First-principles data

formula  symmetry  theory  density of states within about 0.2 eV of the Fermi level [states/eV per atom]
MnP-type iridium monosilicide  Pnma  MS2  0.381